crystal & symmetry & case & method & remark & formation enthalpy [eV] \\
\hline
ordered Mo$_{0.25}$W$_{0.75}$S$_2$ & No. 44 & neutral W vacancy (site 2 of 2), 24-atom cell, from the pure elements & vdW-DF-cx & doubtful: it includes the strain energy of another functional's geometry & 6.03 \\
B2 AlRh & Pm-3m & neutral Al-on-Rh antisite, 32-atom cell, Rh-rich & PBE & doubtful: it includes the strain energy of another functional's geometry & 5.03 \\
vaesite (NiS$_2$) & - & neutral antisite Ni on the S sublattice, 24-atom cell, Ni-rich & PBEsol & - & 0.70 \\
In4TeSeS2 & P3m1 & neutral Se vacancy, 32-atom cell, from the pure elements & PBE+D3(BJ) & - & 2.31 \\
Na$_2$SiO$_3$ & No. 36 & neutral O vacancy (4-fold site), 36-atom cell, from the pure elements & LDA & doubtful: it includes the strain energy of another functional's geometry & 6.31 \\
Ge$_2$SiN$_4$ & No. 227 & neutral antisite Si on the Ge sublattice, 28-atom cell, from the pure elements & LDA & doubtful: it includes the strain energy of another functional's geometry & -2.46 \\
Ti$_5$NbRu$_6$ & No. 139 & neutral Ti vacancy (site 1 of 3), 24-atom cell, from the pure elements & PBEsol & - & 3.62 \\
Ga$_4$Al$_4$P$_5$As$_3$ & No. 8 & neutral H interstitial defect, 32-atom cell, from the pure elements & PBEsol & doubtful & 1.78 \\
Zr$_2$GeSiO$_8$ & No. 82 & neutral antisite Si on the Zr sublattice (site 1 of 2), 24-atom cell, from the pure elements & r²SCAN & doubtful: it includes the strain energy of another functional's geometry & 7.26 \\
Ba$_2$TiTaO$_6$ & No. 123 & neutral Ta self-interstitial, 30-atom cell, from the pure elements & SevenNet-0 (machine-learned potential) & - & 8.83 \\
GeSi$_4$C & No. 156 & neutral Si vacancy (site 4 of 4), 24-atom cell, from the pure elements & r²SCAN+rVV10 & doubtful: it includes the strain energy of another functional's geometry & 1.81 \\
La$_5$YO$_9$ & No. 8 & neutral O vacancy (site 4 of 9), 45-atom cell, from the pure elements & r²SCAN+D3(BJ) & - & 6.93 \\